Computed values

formula	theory	λ	mean free path of electrons at 300 K [nm]
fluorite-type purple plague	PBEsol	0.326	18.79